We ran GGA-PBE on stishovite (silicon(IV) oxide) (space group P42/mnm) (at 1.5 GPa) (remark: doubtful) and found that its enthalpy relative to the Fd-3m structure is 98.73 meV/atom.